Relaxed structures from a DFT study of the reaction O-SiHMe2* + O3 → O-SiHMe(OOOMe)* (oxidant's insertion; following O-H* + SiH2Me2 → O-SiHMe2* + H2; the grafted Si is bonded to one O of the surface) on α-cristobalite SiO2(101) with 4.9 single silanols per nm²

They can include metastable forms and reference structures, such as a clean host or a free molecule. Learned potentials proposed many of the starting structures, and made any amorphous part.

A slab (C2H22O67Si33), relaxed in r2SCAN+rVV10 with the first 40 atoms held:
124
Lattice="12.8567 0 0 -2.0524 12.6918 0 0 0 25" pbc="T T F"
H 7.08 2.814 6
H 3.353 5.987 6
H -0.375 9.16 6
H 8.755 12.333 6
H 1.73 0.184 6.474
H 10.859 3.357 6.474
H 7.132 6.53 6.474
H 3.405 9.703 6.474
O 5.86 1.102 7.332
O 2.133 4.275 7.332
O 11.262 7.448 7.332
O 7.535 10.621 7.332
Si 6.589 2.542 7.355
Si 2.862 5.715 7.355
Si -0.866 8.888 7.355
Si 8.264 12.061 7.355
Si 2.254 0.295 7.843
O 9.267 0.518 7.774
Si 11.383 3.467 7.843
O 5.539 3.691 7.774
Si 7.656 6.64 7.843
O 1.812 6.864 7.774
Si 3.929 9.813 7.843
O 10.941 10.037 7.774
O 0 2.816 7.898
O 9.129 5.989 7.898
O 5.402 9.162 7.898
O 1.675 12.335 7.898
Si 5.232 0.017 8.345
O 2.383 1.84 8.29
Si 1.505 3.19 8.345
O 11.512 5.013 8.29
Si 10.634 6.363 8.345
O 7.785 8.186 8.29
Si 6.907 9.536 8.345
O 4.058 11.358 8.29
O 7.806 2.577 8.414
O 4.078 5.75 8.414
O 0.351 8.923 8.414
O 9.481 12.096 8.414
Si 1.648 8.065 8.849
Si 10.776 11.239 8.844
Si 9.107 1.718 8.853
O 10.408 2.676 8.863
Si 5.378 4.894 8.854
O 6.681 5.847 8.864
O 2.952 9.019 8.865
O -0.772 12.188 8.866
O 5.248 0.625 9.845
O 1.542 3.838 9.819
O 10.647 7.002 9.827
O 6.962 10.164 9.826
O 1.43 7.488 10.342
O 10.539 10.664 10.332
O 8.936 1.135 10.351
O 5.188 4.336 10.358
O 0.142 2.118 11.212
Si 4.639 0.386 11.32
Si 0.887 3.555 11.26
O 9.255 5.334 11.29
Si 10.023 6.758 11.294
O 5.505 8.517 11.263
Si 6.321 9.916 11.279
O 1.816 11.654 11.335
O -0.159 4.729 11.618
O 5.315 11.136 11.6
O 3.624 1.589 11.682
O 9.008 7.955 11.663
Si 11.096 10.839 11.835
Si 9.445 1.34 11.876
Si 5.699 4.532 11.885
Si 1.959 7.643 11.862
O -0.299 10.167 11.95
O 3.44 7.029 12.006
O 10.922 0.723 12.097
O 7.165 3.894 12.081
O -1.598 12.396 12.245
Si 12.471 1.082 12.347
O 9.554 2.904 12.252
O 5.815 6.089 12.3
O 2.068 9.197 12.306
O 5.82 0.405 12.429
O 2.05 3.583 12.381
Si 8.703 4.271 12.388
O 11.22 6.776 12.383
Si 4.959 7.455 12.364
O 7.477 9.921 12.405
Si 1.211 10.565 12.364
O 8.413 0.556 12.844
Si 3.382 2.76 12.777
O 4.659 3.745 12.844
Si -0.353 5.87 12.753
O 0.951 6.826 12.829
Si 8.813 9.095 12.806
O 10.088 10.09 12.846
Si 5.102 12.236 12.763
O -0.169 1.765 13.814
O 8.823 4.889 13.882
O 5.146 8.069 13.855
O 1.273 11.191 13.851
H 4.982 9.009 14.003
O 4.91 11.4 14.145
H 0.735 1.736 14.157
O 3.022 2.138 14.237
H 9.707 5.086 14.213
O -0.694 5.175 14.184
H -0.401 4.266 14.31
O 8.693 8.472 14.291
H 7.926 7.922 14.478
H 3.686 1.585 14.667
H -0.725 8.929 14.784
H 4.291 11.753 14.795
H 0.913 8.328 15.081
H -1.405 11.929 15.281
C 0.158 9.038 15.422
Si 0.768 10.788 15.369
O 4.991 0.408 15.549
H 1.887 0.333 15.903
C -0.525 11.994 15.927
H 1.986 10.928 16.242
H -0.132 8.761 16.438
O 5.206 0.657 16.789
H -0.848 11.772 16.947
O 3.907 12.552 17.389

A slab (C2H22O67Si33), relaxed in r2SCAN+rVV10 with the first 40 atoms held:
124
Lattice="12.8567 0 0 -2.0524 12.6918 0 0 0 25" pbc="T T F"
H 7.08 2.814 6
H 3.353 5.987 6
H -0.375 9.16 6
H 8.755 12.333 6
H 1.73 0.184 6.474
H 10.859 3.357 6.474
H 7.132 6.53 6.474
H 3.405 9.703 6.474
O 5.86 1.102 7.332
O 2.133 4.275 7.332
O 11.262 7.448 7.332
O 7.535 10.621 7.332
Si 6.589 2.542 7.355
Si 2.862 5.715 7.355
Si -0.866 8.888 7.355
Si 8.264 12.061 7.355
Si 2.254 0.295 7.843
O 9.267 0.518 7.774
Si 11.383 3.467 7.843
O 5.539 3.691 7.774
Si 7.656 6.64 7.843
O 1.812 6.864 7.774
Si 3.929 9.813 7.843
O 10.941 10.037 7.774
O 0 2.816 7.898
O 9.129 5.989 7.898
O 5.402 9.162 7.898
O 1.675 12.335 7.898
Si 5.232 0.017 8.345
O 2.383 1.84 8.29
Si 1.505 3.19 8.345
O 11.512 5.013 8.29
Si 10.634 6.363 8.345
O 7.785 8.186 8.29
Si 6.907 9.536 8.345
O 4.058 11.358 8.29
O 7.806 2.577 8.414
O 4.078 5.75 8.414
O 0.351 8.923 8.414
O 9.481 12.096 8.414
Si 10.777 11.239 8.843
Si 9.108 1.719 8.851
O 10.408 2.677 8.863
Si 5.377 4.894 8.856
O 6.681 5.847 8.863
Si 1.647 8.064 8.85
O 2.952 9.019 8.866
O -0.772 12.189 8.865
O 1.547 3.844 9.816
O 10.648 7.006 9.825
O 6.956 10.16 9.828
O 5.243 0.612 9.85
O 8.941 1.137 10.348
O 1.424 7.491 10.344
O 10.546 10.664 10.33
O 5.187 4.338 10.362
O 0.15 2.128 11.209
Si 4.644 0.393 11.332
Si 0.893 3.565 11.256
O 9.235 5.346 11.275
Si 10.013 6.764 11.287
O 5.481 8.523 11.266
Si 6.308 9.916 11.279
O 1.811 11.669 11.389
O -0.156 4.739 11.607
O 5.307 11.143 11.596
O 3.634 1.604 11.678
O 9.003 7.966 11.654
Si 11.095 10.848 11.836
Si 9.456 1.357 11.87
Si 5.692 4.537 11.891
Si 1.947 7.644 11.866
O 3.424 7.021 12.012
O -0.304 10.171 11.964
O 10.931 0.741 12.095
O 7.16 3.902 12.089
O 9.559 2.923 12.238
O -1.592 12.406 12.235
Si 12.482 1.093 12.347
O 5.805 6.096 12.303
O 2.063 9.196 12.313
O 5.836 0.422 12.43
O 2.055 3.599 12.378
Si 8.699 4.283 12.381
O 11.204 6.771 12.383
Si 4.941 7.458 12.367
O 7.458 9.913 12.41
Si 1.202 10.564 12.397
Si -0.365 5.87 12.749
O 8.424 0.577 12.838
Si 3.379 2.766 12.78
O 0.93 6.84 12.837
Si 8.805 9.101 12.801
O 10.064 10.114 12.834
Si 5.119 12.252 12.753
O 4.655 3.752 12.856
O -0.154 1.777 13.812
O 8.832 4.906 13.872
O 5.116 8.074 13.859
O 1.253 11.14 13.907
H 4.993 9.021 13.998
O 4.955 11.405 14.133
H 0.75 1.741 14.156
O 2.999 2.126 14.227
H 9.722 5.082 14.201
O -0.707 5.165 14.175
H -0.408 4.257 14.3
O 8.705 8.476 14.286
H 7.978 7.874 14.467
H 3.636 1.529 14.639
H -0.284 8.502 14.676
H 4.61 11.882 14.894
H -1.413 9.823 14.991
C -0.5 9.341 15.343
H 2.762 8.846 15.4
Si 0.938 10.508 15.407
O 5.125 0.533 15.521
C 2.461 9.668 16.056
H 3.315 10.347 16.133
H -0.696 8.933 16.337
H 0.616 11.684 16.266
O 4.904 0.429 16.776
H 2.28 9.251 17.05
O 3.678 12.454 17.439

A slab (C2H22O67Si33), relaxed in r2SCAN+rVV10 with the first 40 atoms held:
124
Lattice="12.8567 0 0 -2.0524 12.6918 0 0 0 25" pbc="T T F"
H 7.08 2.814 6
H 3.353 5.987 6
H -0.375 9.16 6
H 8.755 12.333 6
H 1.73 0.184 6.474
H 10.859 3.357 6.474
H 7.132 6.53 6.474
H 3.405 9.703 6.474
O 5.86 1.102 7.332
O 2.133 4.275 7.332
O 11.262 7.448 7.332
O 7.535 10.621 7.332
Si 6.589 2.542 7.355
Si 2.862 5.715 7.355
Si -0.866 8.888 7.355
Si 8.264 12.061 7.355
Si 2.254 0.295 7.843
O 9.267 0.518 7.774
Si 11.383 3.467 7.843
O 5.539 3.691 7.774
Si 7.656 6.64 7.843
O 1.812 6.864 7.774
Si 3.929 9.813 7.843
O 10.941 10.037 7.774
O 0 2.816 7.898
O 9.129 5.989 7.898
O 5.402 9.162 7.898
O 1.675 12.335 7.898
Si 5.232 0.017 8.345
O 2.383 1.84 8.29
Si 1.505 3.19 8.345
O 11.512 5.013 8.29
Si 10.634 6.363 8.345
O 7.785 8.186 8.29
Si 6.907 9.536 8.345
O 4.058 11.358 8.29
O 7.806 2.577 8.414
O 4.078 5.75 8.414
O 0.351 8.923 8.414
O 9.481 12.096 8.414
Si 10.775 11.238 8.848
Si 9.108 1.72 8.851
O 10.408 2.678 8.863
Si 5.379 4.893 8.854
O 6.681 5.849 8.862
Si 1.649 8.065 8.852
O 2.952 9.02 8.865
O -0.773 12.187 8.866
O 5.233 0.621 9.846
O 1.535 3.833 9.821
O 10.67 7.008 9.821
O 6.931 10.178 9.824
O 1.45 7.487 10.348
O 10.527 10.66 10.333
O 8.941 1.151 10.353
O 5.202 4.328 10.357
O 0.141 2.118 11.233
O 9.218 5.329 11.218
O 5.476 8.515 11.235
Si 4.615 0.401 11.322
Si 0.882 3.558 11.265
Si 10.002 6.745 11.259
Si 6.272 9.925 11.27
O 1.756 11.689 11.35
O -0.167 4.739 11.607
O 8.978 7.942 11.601
O 5.261 11.131 11.624
O 3.626 1.629 11.673
Si 9.439 1.366 11.881
Si 5.688 4.546 11.889
Si 1.933 7.672 11.882
Si 11.056 10.826 11.851
O -0.337 10.165 11.98
O 10.91 0.751 12.122
O 7.157 3.925 12.135
O 3.412 7.067 12.099
O 9.549 2.931 12.262
O 5.811 6.113 12.264
O 2.036 9.228 12.3
O -1.643 12.38 12.265
O 5.804 0.409 12.419
Si 12.464 1.086 12.373
O 2.041 3.605 12.387
Si 8.705 4.301 12.368
O 11.162 6.752 12.387
Si 4.948 7.473 12.363
O 7.437 9.926 12.391
Si 1.169 10.594 12.387
Si -0.383 5.874 12.743
O 8.391 0.592 12.83
Si 3.373 2.779 12.79
O 4.636 3.786 12.85
O 0.897 6.86 12.828
Si 8.751 9.059 12.753
O 10.026 10.053 12.833
Si 5.091 12.261 12.774
O -0.156 1.766 13.835
O 8.929 5.004 13.824
O 5.102 8.166 13.832
O 1.252 11.201 13.874
H 0.747 1.72 14.18
O 2.999 2.145 14.235
H 9.832 4.955 14.169
O -0.736 5.171 14.17
H 5.998 8.209 14.189
O 8.424 8.334 14.172
O 4.961 11.591 14.244
H -0.349 4.305 14.343
H 8.728 7.426 14.283
H 4.699 10.665 14.288
H 3.657 1.621 14.712
O 6.301 2.011 14.84
H -0.054 8.488 14.782
H -1.299 9.73 14.96
C -0.365 9.35 15.378
Si 0.968 10.643 15.413
H 2.944 9.166 15.468
O 6.127 1.209 15.79
O 4.948 0.766 15.968
C 2.549 9.96 16.108
H 3.309 10.737 16.207
H 0.523 11.829 16.19
H -0.572 8.993 16.39
H 2.38 9.532 17.099

A slab (C2H22O67Si33), relaxed in r2SCAN+rVV10 with the first 40 atoms held:
124
Lattice="12.8567 0 0 -2.0524 12.6918 0 0 0 25" pbc="T T F"
H 7.08 2.814 6
H 3.353 5.987 6
H -0.375 9.16 6
H 8.755 12.333 6
H 1.73 0.184 6.474
H 10.859 3.357 6.474
H 7.132 6.53 6.474
H 3.405 9.703 6.474
O 5.86 1.102 7.332
O 2.133 4.275 7.332
O 11.262 7.448 7.332
O 7.535 10.621 7.332
Si 6.589 2.542 7.355
Si 2.862 5.715 7.355
Si -0.866 8.888 7.355
Si 8.264 12.061 7.355
Si 2.254 0.294 7.843
O 9.266 0.518 7.774
Si 11.383 3.467 7.843
O 5.539 3.691 7.774
Si 7.656 6.64 7.843
O 1.812 6.864 7.774
Si 3.929 9.813 7.843
O 10.942 10.037 7.774
O 0 2.816 7.898
O 9.129 5.989 7.898
O 5.402 9.162 7.898
O 1.675 12.335 7.898
Si 5.232 0.017 8.345
O 2.383 1.84 8.29
Si 1.505 3.19 8.345
O 11.512 5.013 8.29
Si 10.634 6.363 8.345
O 7.785 8.186 8.29
Si 6.907 9.536 8.345
O 4.058 11.358 8.29
O 7.806 2.577 8.414
O 4.078 5.75 8.414
O 0.351 8.923 8.414
O 9.48 12.096 8.414
Si 10.775 11.238 8.848
Si 9.109 1.72 8.851
O 10.408 2.678 8.863
Si 5.378 4.893 8.855
O 6.68 5.848 8.863
Si 1.649 8.065 8.853
O 2.953 9.019 8.865
O -0.774 12.188 8.866
O 5.239 0.624 9.844
O 1.532 3.838 9.819
O 10.67 7.011 9.82
O 6.93 10.174 9.825
O 10.531 10.661 10.335
O 8.943 1.15 10.353
O 5.197 4.327 10.359
O 1.449 7.49 10.35
O 0.141 2.125 11.236
O 9.217 5.337 11.218
O 5.481 8.512 11.246
Si 4.616 0.398 11.317
Si 0.881 3.565 11.263
Si 10.002 6.753 11.259
Si 6.273 9.926 11.272
O 1.763 11.683 11.334
O -0.166 4.746 11.609
O 8.979 7.951 11.601
O 5.261 11.135 11.616
O 3.617 1.62 11.665
Si 9.44 1.37 11.88
Si 5.688 4.537 11.89
Si 1.933 7.675 11.884
Si 11.059 10.831 11.853
O -0.334 10.172 11.987
O 10.91 0.755 12.126
O 7.16 3.923 12.127
O 3.41 7.067 12.098
O 9.553 2.937 12.255
O 5.801 6.103 12.273
O 2.037 9.23 12.304
O -1.642 12.386 12.263
O 5.799 0.411 12.422
Si 12.465 1.092 12.376
O 2.05 3.617 12.377
Si 8.706 4.304 12.364
O 11.162 6.759 12.387
Si 4.946 7.468 12.371
O 7.439 9.935 12.391
Si 1.175 10.599 12.383
Si -0.385 5.88 12.746
O 8.384 0.605 12.828
Si 3.367 2.771 12.78
O 0.896 6.865 12.831
Si 8.752 9.067 12.754
O 10.029 10.059 12.836
Si 5.092 12.264 12.768
O 4.65 3.755 12.854
O -0.153 1.771 13.837
O 8.924 5.001 13.824
O 5.092 8.156 13.841
O 1.271 11.224 13.862
H 0.753 1.731 14.177
O 2.98 2.137 14.221
H 9.823 4.947 14.176
O -0.739 5.177 14.172
H 5.988 8.219 14.197
O 8.422 8.343 14.173
O 4.983 11.594 14.238
H -0.35 4.314 14.349
H 8.736 7.44 14.292
H 4.65 10.693 14.301
H 3.618 1.574 14.685
H -0.044 8.546 14.826
H -1.28 9.797 14.999
O 6.104 1.522 15.384
C -0.345 9.418 15.414
Si 0.996 10.704 15.416
H 2.972 9.227 15.499
O 5.075 0.836 15.719
O 7.171 1.273 15.988
C 2.579 10.038 16.119
H 3.337 10.82 16.197
H 0.562 11.912 16.165
H -0.545 9.075 16.432
H 2.416 9.635 17.122

A slab (C2H22O64Si33), relaxed in r2SCAN+rVV10 with the first 40 atoms held:
121
Lattice="12.8567 0 0 -2.0524 12.6918 0 0 0 25" pbc="T T F"
H 7.08 2.814 6
H 3.353 5.987 6
H -0.375 9.16 6
H 8.755 12.333 6
H 1.73 0.184 6.474
H 10.859 3.357 6.474
H 7.132 6.53 6.474
H 3.405 9.703 6.474
O 5.86 1.102 7.332
O 2.133 4.275 7.332
O 11.262 7.448 7.332
O 7.535 10.621 7.332
Si 6.589 2.542 7.355
Si 2.862 5.715 7.355
Si -0.866 8.888 7.355
Si 8.264 12.061 7.355
Si 2.254 0.294 7.843
O 9.266 0.518 7.774
Si 11.383 3.467 7.843
O 5.539 3.691 7.774
Si 7.656 6.64 7.843
O 1.812 6.864 7.774
Si 3.929 9.813 7.843
O 10.942 10.037 7.774
O 0 2.816 7.898
O 9.129 5.989 7.898
O 5.402 9.162 7.898
O 1.675 12.335 7.898
Si 5.232 0.017 8.345
O 2.383 1.84 8.29
Si 1.505 3.19 8.345
O 11.512 5.013 8.29
Si 10.634 6.363 8.345
O 7.785 8.186 8.29
Si 6.907 9.536 8.345
O 4.058 11.358 8.29
O 7.806 2.577 8.414
O 4.078 5.75 8.414
O 0.351 8.923 8.414
O 9.48 12.096 8.414
Si 10.774 11.237 8.848
Si 9.108 1.719 8.854
O 10.408 2.677 8.863
Si 5.378 4.893 8.854
O 6.681 5.847 8.864
Si 1.65 8.065 8.854
O 2.953 9.019 8.864
O -0.775 12.187 8.866
O 5.252 0.638 9.837
O 1.527 3.823 9.828
O 10.669 7.008 9.821
O 6.933 10.176 9.823
O 10.521 10.658 10.333
O 8.937 1.152 10.356
O 5.191 4.332 10.359
O 1.455 7.498 10.356
O 0.108 2.125 11.247
O 9.224 5.317 11.21
O 5.477 8.505 11.228
Si 4.607 0.384 11.295
Si 0.869 3.555 11.271
Si 9.995 6.74 11.255
Si 6.265 9.923 11.264
O 1.75 11.669 11.251
O 3.601 1.6 11.649
O -0.161 4.751 11.617
O 8.961 7.93 11.593
O 5.251 11.127 11.608
Si 9.407 1.356 11.895
Si 5.674 4.539 11.892
Si 1.925 7.694 11.895
Si 11.04 10.824 11.854
O -0.347 10.177 11.987
O 7.148 3.933 12.128
O 3.403 7.093 12.127
O 10.879 0.746 12.15
O 9.524 2.921 12.279
O 5.78 6.102 12.287
O 2.023 9.252 12.309
Si 1.166 10.622 12.342
O -1.672 12.38 12.265
O 5.764 0.381 12.424
Si 12.435 1.086 12.383
O 2.032 3.583 12.394
Si 8.696 4.301 12.365
O 11.153 6.757 12.385
Si 4.945 7.481 12.373
O 7.429 9.924 12.388
Si -0.389 5.889 12.748
Si 8.737 9.048 12.746
O 8.347 0.583 12.831
Si 3.364 2.746 12.769
O 4.632 3.745 12.842
O 0.885 6.882 12.835
O 10.018 10.035 12.831
Si 5.055 12.236 12.781
O -0.17 1.755 13.849
O 8.918 5.022 13.814
O 5.139 8.196 13.829
O 1.273 11.334 13.774
H 0.748 1.757 14.155
O 2.995 2.093 14.214
H 9.817 4.969 14.167
O -0.747 5.188 14.175
H 6.042 8.196 14.175
O 8.403 8.313 14.16
H 4.85 10.552 14.22
O 4.898 11.515 14.22
H 8.685 7.395 14.255
H -0.354 4.329 14.36
H 3.581 1.434 14.599
H -1.283 10.273 15.222
H -1.307 12.032 15.326
Si 1.012 11.165 15.395
H 1.423 8.744 15.554
C -0.817 11.134 15.71
H 2.927 9.647 15.761
C 1.863 9.636 16.007
H 1.62 12.384 16.003
H -1.032 11.068 16.779
H 1.768 9.542 17.092

A slab (C2H22O67Si33), relaxed in r2SCAN+rVV10 with the first 40 atoms held:
124
Lattice="12.8567 0 0 -2.0524 12.6918 0 0 0 25" pbc="T T F"
H 7.08 2.814 6
H 3.353 5.987 6
H -0.375 9.16 6
H 8.755 12.333 6
H 1.73 0.184 6.474
H 10.859 3.357 6.474
H 7.132 6.53 6.474
H 3.405 9.703 6.474
O 5.86 1.102 7.332
O 2.133 4.275 7.332
O 11.262 7.448 7.332
O 7.535 10.621 7.332
Si 6.589 2.542 7.355
Si 2.862 5.715 7.355
Si -0.866 8.888 7.355
Si 8.264 12.061 7.355
Si 2.254 0.295 7.843
O 9.267 0.518 7.774
Si 11.383 3.467 7.843
O 5.539 3.691 7.774
Si 7.656 6.64 7.843
O 1.812 6.864 7.774
Si 3.929 9.813 7.843
O 10.941 10.037 7.774
O 0 2.816 7.898
O 9.129 5.989 7.898
O 5.402 9.162 7.898
O 1.675 12.335 7.898
Si 5.232 0.017 8.345
O 2.383 1.84 8.29
Si 1.505 3.19 8.345
O 11.512 5.013 8.29
Si 10.634 6.363 8.345
O 7.785 8.186 8.29
Si 6.907 9.536 8.345
O 4.058 11.358 8.29
O 7.806 2.577 8.414
O 4.078 5.75 8.414
O 0.351 8.923 8.414
O 9.481 12.096 8.414
Si 9.11 1.721 8.848
Si 10.775 11.238 8.848
O 10.408 2.68 8.863
Si 5.378 4.891 8.854
O 6.679 5.848 8.863
Si 1.649 8.064 8.854
O 2.951 9.021 8.865
O -0.772 12.187 8.867
O 5.224 0.621 9.846
O 1.54 3.857 9.808
O 10.674 7.016 9.817
O 6.921 10.163 9.831
O 8.957 1.149 10.349
O 10.524 10.672 10.337
O 5.21 4.301 10.351
O 1.449 7.491 10.352
O 0.185 2.13 11.224
O 9.196 5.373 11.219
Si 4.638 0.42 11.336
Si 0.897 3.584 11.253
Si 10.004 6.775 11.257
O 5.483 8.557 11.331
Si 6.292 9.958 11.301
O 1.813 11.69 11.417
O -0.173 4.745 11.597
O 8.999 7.984 11.602
O 5.314 11.197 11.634
O 3.619 1.625 11.689
Si 11.077 10.842 11.846
Si 9.477 1.398 11.863
Si 5.703 4.535 11.878
Si 1.944 7.656 11.886
O -0.313 10.177 11.935
O 10.944 0.779 12.114
O 7.173 3.913 12.137
O 3.42 7.041 12.081
O 9.595 2.971 12.208
O 5.823 6.105 12.217
O 2.048 9.211 12.317
O -1.611 12.396 12.258
O 5.847 0.483 12.408
Si 12.501 1.105 12.365
O 2.071 3.663 12.357
Si 8.718 4.316 12.353
O 11.164 6.76 12.386
Si 4.948 7.454 12.396
O 7.479 9.976 12.397
Si 1.181 10.567 12.392
Si -0.385 5.876 12.738
O 8.427 0.667 12.843
Si 3.37 2.798 12.784
O 0.902 6.849 12.831
Si 8.781 9.094 12.763
O 10.068 10.073 12.849
Si 5.128 12.325 12.778
O 4.667 3.766 12.857
O -0.119 1.794 13.824
O 8.944 4.976 13.83
O 5.048 8.019 13.91
O 1.15 11.122 13.907
H 0.798 1.803 14.14
H 9.861 4.968 14.142
O 2.957 2.189 14.227
O -0.751 5.157 14.156
H 5.91 8.314 14.226
O 8.455 8.37 14.18
O 4.982 11.564 14.192
H -0.376 4.283 14.313
H 8.731 7.453 14.286
H 3.515 1.498 14.634
H 6.175 1.999 14.673
H 4.832 12.098 14.986
H 3.586 9.779 15.23
O 4.424 0.169 15.271
Si 1.675 11.309 15.426
H 7.716 2.053 15.572
C 6.632 1.979 15.664
C 2.852 10.026 15.997
H 2.296 9.119 16.249
O 6.418 0.704 16.292
H 6.242 2.774 16.295
H 0.509 11.459 16.321
O 5.034 0.564 16.542
H 3.378 10.352 16.897

A slab (C2H22O67Si33), relaxed in r2SCAN+rVV10 with the first 40 atoms held:
124
Lattice="12.8567 0 0 -2.0524 12.6918 0 0 0 25" pbc="T T F"
H 7.08 2.814 6
H 3.353 5.987 6
H -0.375 9.16 6
H 8.755 12.333 6
H 1.73 0.184 6.474
H 10.859 3.357 6.474
H 7.132 6.53 6.474
H 3.405 9.703 6.474
O 5.86 1.102 7.332
O 2.133 4.275 7.332
O 11.262 7.448 7.332
O 7.535 10.621 7.332
Si 6.589 2.542 7.355
Si 2.862 5.715 7.355
Si -0.866 8.888 7.355
Si 8.264 12.061 7.355
Si 2.254 0.295 7.843
O 9.267 0.518 7.774
Si 11.383 3.467 7.843
O 5.539 3.691 7.774
Si 7.656 6.64 7.843
O 1.812 6.864 7.774
Si 3.929 9.813 7.843
O 10.941 10.037 7.774
O 0 2.816 7.898
O 9.129 5.989 7.898
O 5.402 9.162 7.898
O 1.675 12.335 7.898
Si 5.232 0.017 8.345
O 2.383 1.84 8.29
Si 1.505 3.19 8.345
O 11.512 5.013 8.29
Si 10.634 6.363 8.345
O 7.785 8.186 8.29
Si 6.907 9.536 8.345
O 4.058 11.358 8.29
O 7.806 2.577 8.414
O 4.078 5.75 8.414
O 0.351 8.923 8.414
O 9.481 12.096 8.414
Si 10.774 11.237 8.848
Si 9.109 1.72 8.852
O 10.407 2.679 8.863
Si 5.378 4.893 8.855
O 6.681 5.848 8.863
Si 1.65 8.065 8.854
O 2.952 9.021 8.864
O -0.773 12.186 8.866
O 5.223 0.616 9.85
O 1.527 3.846 9.813
O 10.667 7.01 9.82
O 6.948 10.177 9.82
O 10.516 10.663 10.333
O 8.946 1.149 10.354
O 5.199 4.329 10.36
O 1.464 7.497 10.357
O 0.147 2.134 11.239
O 9.212 5.342 11.225
O 5.465 8.532 11.226
Si 4.613 0.413 11.333
Si 0.878 3.58 11.259
Si 9.996 6.758 11.258
Si 6.27 9.939 11.256
O 1.748 11.703 11.381
O -0.177 4.757 11.6
O 8.971 7.958 11.595
O 5.271 11.162 11.575
O 3.624 1.641 11.683
Si 9.438 1.368 11.883
Si 5.682 4.551 11.893
Si 1.932 7.685 11.896
Si 11.043 10.834 11.851
O -0.35 10.167 11.967
O 10.912 0.767 12.136
O 7.153 3.936 12.14
O 3.414 7.096 12.134
O 9.541 2.936 12.256
O 5.805 6.122 12.257
O 2.026 9.243 12.316
O -1.647 12.389 12.256
O 5.806 0.423 12.426
Si 12.47 1.1 12.378
O 2.051 3.652 12.364
Si 8.702 4.307 12.37
O 11.154 6.768 12.388
Si 4.958 7.491 12.365
O 7.423 9.941 12.391
Si 1.145 10.594 12.392
Si -0.391 5.888 12.741
Si 8.739 9.072 12.748
O 8.388 0.595 12.833
Si 3.358 2.798 12.793
O 0.891 6.87 12.83
O 10.015 10.062 12.837
Si 5.087 12.258 12.759
O 4.639 3.788 12.861
O -0.138 1.777 13.838
O 8.931 4.994 13.833
O 5.172 8.193 13.825
O 1.147 11.178 13.89
H 0.78 1.784 14.149
O 2.944 2.182 14.227
H 9.842 4.962 14.161
O -0.753 5.177 14.162
H 6.073 8.155 14.174
O 8.387 8.339 14.16
H 5.055 10.56 14.209
O 4.918 11.513 14.186
H -0.35 4.322 14.346
H 8.735 7.451 14.296
H 3.515 1.521 14.671
H 6.528 1.446 15.189
H 3.251 9.575 15.261
O 4.357 0.198 15.366
Si 1.574 11.363 15.445
C 2.683 10.035 16.07
C 6.81 1.383 16.241
H 7.861 1.111 16.32
H 0.348 11.51 16.257
H 2.093 9.254 16.553
O 4.744 0.535 16.759
H 6.606 2.321 16.759
H 3.387 10.437 16.8
O 6.119 0.301 16.868
